Computed values

PET-OMAD-S (machine-learned potential) run on CdZnO2 [P3m1], at 20 GPa finished: V/N = 12 Å³/atom
DFT (LDA) run on ZrSnS2Se2 [Cm], +1.2% biaxial strain in the (100) plane (remark: doubtful) finished: density of states within about 0.2 eV of the Fermi energy = 0.220 states/eV per atom
SevenNet-0 (machine-learned potential) run on Zr₂CIn MAX phase [P6₃/mmc, no. 194] finished: second-order elastic constant C44 = 41.37 GPa, Poisson's ratio νH in the Hill approximation = 0.346, longitudinal wave speed cL in a polycrystal = 5.021 km/s, polycrystalline shear wave velocity = 2.435 km/s, elastic-constant Debye temperature TD = 307.6 K
SevenNet-0 (machine-learned potential) run on CSi₅ [P3m1, no. 156] finished: formation energy from the elements = 0.2 eV atom⁻¹
HSE03 run on bismuth antimonide [R3m, no. 160] (remark: doubtful: the gap is so narrow that the bands may be crossed or inverted) finished: theoretical smallest valence-to-conduction band gap at the same k-point = 0.521 eV
DFT-PBE run on Pb₂HfZrO₆ [R3m, no. 160], at a pressure of 6 GPa finished: directionally averaged hole effective mass (harmonic mean) = 0.770 m0
DFT-PBEsol run on TaWN₂ [Cm, no. 8] finished: formation energy from the elements = -0.5 eV atom⁻¹
DFT (LDA) run on SnO, sheet, +1% biaxial strain in its plane finished: E(ε) − E(0) = 0.736 meV atom⁻¹, average in-plane stress (tensile positive) = 0.488 N/m